Calculated properties

* CrFeRu₂ (Amm2, #38): r2SCAN + spin-orbit coupling orbital moments (spins along [0 1 −0.13], Cr) 0.006 μB, orbital moments (spins along [0 1 −0.13], Fe) 0.065 μB, orbital moments (spins along a, Cr) -0.001 μB, orbital moments (spins along a, Fe) 0.064 μB
* CrMnMo (Imma, #74): r2SCAN + spin-orbit coupling orbital moments (spins along a, Mo) 0.018 μB, orbital moments (spins along a, Cr) -0.016 μB, orbital moments (spins along a, Mn) 0.020 μB, orbital moments (spins along c, Mo) 0.009 μB, orbital moments (spins along c, Cr) -0.015 μB, orbital moments (spins along c, Mn) 0.020 μB
* CCr₂Rh (R3̄m, #166): r2SCAN + spin-orbit coupling orbital moments (spins along [2 4 −3], Cr) -0.012 μB, orbital moments (spins along [0.50 1 0.02], Cr) -0.006 μB
* IrMnZn₂ (I4/mmm, #139): r2SCAN + spin-orbit coupling orbital moments (spins along c, Mn) 0.032 μB, orbital moments (spins along c, Ir) 0.031 μB, orbital moments (spins along c, Zn) 0.000 μB, orbital moments (spins along a, Mn) 0.024 μB, orbital moments (spins along a, Ir) 0.055 μB
* Cr₃N₂ (R3̄c, #167): r2SCAN + spin-orbit coupling orbital moments (spins along [110], Cr) -0.016 μB, orbital moments (spins along [−1 1 0.13], Cr) -0.015 μB
* Zn3Fe2(SeO3)6 (P21/c): r2SCAN + spin-orbit coupling orbital moments (spins along [−0.32 0 1], Fe) 0.016 μB, orbital moments (spins along [1 0 0.97], Fe) 0.016 μB
* CrFe₂V₃ (Cmmm, #65): r2SCAN + spin-orbit coupling orbital moments (spins along c, Cr) -0.004 μB, orbital moments (spins along a, Cr) -0.004 μB
* CoRhY (Imma, #74): r2SCAN + spin-orbit coupling orbital moments (spins along c, Y) -0.010 μB, orbital moments (spins along c, Rh) 0.026 μB, orbital moments (spins along a, Y) -0.009 μB, orbital moments (spins along a, Rh) 0.037 μB